Computed values

amorphous In-Ga oxide (In:Ga = 1:1), Ga atom (bonded to 5 O; 3.81 Å from the defect) at an O vacancy holding one H (charge +1; as H on metal; the missing O was bonded to 1 In and 2 Ga; nearest metals Ga at 1.8 Å, In at 2.0 Å, Ga at 2.7 Å, Ga at 3.0 Å and In at 3.2 Å); HSE06 on r2SCAN geometries (remark: such values missed their lab check; a learned potential made the glass); C_Q (e²qQ/h) of ⁷¹Ga: -16.0 MHz